Formula, Space group, Case, Theory, Remark, Result
O-site F dopant in a-Ga₂O₃, -, "site: O, original bonds: O–Ga 1.86 Å, O–Ga 1.86 Å, O–Ga 1.91 Å", r²SCAN, a learned potential made the glass; not checked against measurements; one site in one model; includes a lasting rearrangement of the glass, E_c − ε(+1/-1) 0.13 eV
isolated system of one neutral helium atom and one neutral bromine atom, -, "for the lowest state found, signed by the polarity of the bromine end", scalar-relativistic r2SCAN, -, dipole moment with the atoms 0.3 Å apart 2.71 D; dipole moment with the atoms 0.35 Å apart 3.02 D; dipole moment with the atoms 0.4 Å apart 3.46 D; dipole moment with the atoms 0.45 Å apart 3.75 D; dipole moment with the atoms 0.5 Å apart 3.75 D; dipole moment with the atoms 0.6 Å apart 3.39 D
zincblende BN, -, "Mn_B, energetically preferred configuration in each charge state", HSE, not checked against measurements, "change in defect formation energy at -1.5% volumetric strain under hydrostatic deformation, charge state -1, Fermi level at the VBM 448 meV; change in defect formation energy at +1.5% volumetric strain under hydrostatic deformation, charge state -1, Fermi level at the VBM -439 meV; ΔE_f at -2% biaxial strain in the (001) plane, lowest-energy defect orientation, q = -1, E_F = E_VBM 811 meV; ΔE_f at +2% biaxial strain in the (001) plane, lowest-energy defect orientation, q = -1, E_F = E_VBM -1107 meV; change in defect formation energy at -1% strain under uniaxial stress along [110] for charge state -1, most favorable orientation, Fermi level at the VBM 176 meV; change in defect formation energy at +1% strain under uniaxial stress along [110] for charge state -1, most favorable orientation, Fermi level at the VBM -283 meV"
Al substituting for Sc at the coincidence interface of Al3Sc(111) with Ti(0001), -, "substituting for Sc 3.6 Å from the interface plane, one antisite atom per 0.87 nm², matched at 1:4 surface cells, rotated by 0°, Ti strained by -1.6% and -1.6%", r²SCAN, "not checked against measurements; an idealized interface, with no sites tried inside the Ti", "solute segregation energy, referenced to a substitutional site in bulk Al₃Sc (negative values favour segregation) 0.00 eV"
isolated system of one neutral tin atom and one neutral lutetium atom, -, "lowest state identified, spin-unrestricted SCF", scalar-relativistic Hartree-Fock, unlike r2SCAN's, net number of unpaired electrons at 0.6 Å 5; net number of unpaired electrons at 0.7 Å 5; net number of unpaired electrons at 1.1 Å 5; net number of unpaired electrons at 1.2 Å 3; net number of unpaired electrons at 2.4 Å 3
ZrO₂, P4₂/nmc, "tetragonal structure, in shear on (011) along [100], other stresses relaxed", r²SCAN, this method missed its lab check, theoretical strength in shear τ_th (first local maximum of the Cauchy stress) 1.45 GPa; theoretical strength as a fraction of the shear modulus (τ_th/μ) 0.023
dissociative electron attachment to gas-phase Si₂HCl₅ producing SiCl₃⁻ and SiHCl₂, -, parent molecule: pentachlorodisilane, r2SCAN-D4//ωB97X-D3(BJ), not checked against measurements, 0 K thermochemical threshold energy 0.29 eV
a-In–Ga–Zn–O with cation ratio In:Ga:Zn = 1:2:1, -, "Zn atom (bonded to 4 O; 3.29 Å from the defect) at an O vacancy holding one H (charge -1; as H on metal; the missing O was bonded to 1 In, 2 Ga and 1 Zn; nearest metals Zn at 1.8 Å, In at 2.2 Å, Ga at 2.4 Å, Ga at 3.1 Å and Zn at 3.4 Å)", LAK on r2SCAN geometries, "such values missed their lab check; a learned potential made the glass; it may ionize in a larger cell; metals trap two of the electrons, and in HSE06 such forms are almost never as stable as charge +1", QCC C_Q for Zn-67 31.8 MHz
low quartz (SiO₂), -, "P_O, charge +1, spin 1, about C1 symmetry, nucleus: O with 2 Si at 1.60 to 1.63 Å, 3.02 Å from the atom with the most spin", PBEsol on HSE06 geometries, the ground state is unsure, ¹⁷O A_iso -10.1 MHz; uniaxial hyperfine constant b of the oxygen-17 nucleus (A∥ = a + 2b) -3.31 MHz; oxygen-17 quadrupole coupling constant (QCC) -4.54 MHz; atomic spin population (Voronoi partitioning) 0.048 electrons
amorphous Al₂O₃ with 7.2 OH/nm², -, "reaction O-H* + MoF6 → O-MoF5* + HF at a full inhibitor layer of ethanol (bound by EtOH + OH* → C2H5O* + H2O; 5.4 per nm²), less one molecule per cell,, 1.11 nm² supercell, gas pressure 10 Pa", transition-state theory on rev-vdW-DF2//r2SCAN+rVV10, not checked against measurements; one patch of a glass that a learned potential made; the slab has a lower form; with estimated vibrations, "common logarithm of the net per-site reaction rate in s⁻¹ at 250 °C, competition from other reactions ignored -8.0; common logarithm of the net per-site reaction rate in s⁻¹ at 400 °C, competition from other reactions ignored -6.5; common logarithm of the net per-site reaction rate in s⁻¹ at 550 °C, competition from other reactions ignored -5.5"
gaseous ZrCl4(AsH3), -, name: (arsine)tetrachlorozirconium, ωB97M-V//ωB97X-D3(BJ), not checked against measurements, vertical ionization energy 10.43 eV; adiabatic ionization energy 9.55 eV; vertical EA 1.16 eV; AEA 1.64 eV; vertical detachment energy (VDE) of the anion 2.04 eV
bare copper(111), -, "reaction [C5H7O2]* + Zr(NMe2)4 → NMe2* + [C5H7O2]Zr(NMe2)3* (Zr(NMe2)4 = tetrakis(dimethylamido)zirconium) at a full inhibitor layer of acetylacetone (enol) (bound by Hacac → C5H7O2* + ½ H2; 2.7 per nm²), 1.48 nm² surface unit cell", optB88-vdW//r2SCAN+rVV10, "not checked against measurements; from a constrained structure, not a true saddle", "apparent activation energy relative to the separated reactants -0.56 eV; E_TS − E_IS, with the adsorbed state as initial state (IS) 0.34 eV"